Computed values

crystal; case; theory; bond length B-P (at the defect, 64-site cell, one k-point) [Å]
Ge-I; substitutional B paired with substitutional P, experimental lattice constants, q = 0, C_3v point group; HSE; 2.074